First-principles data

Al3SiBC4 (R3m) by r²SCAN -> crystal density 2.80 g/cm3, decomposition energy ΔEd (compound minus competing phases) 89 meV atom⁻¹, E_coh 5.94 eV atom⁻¹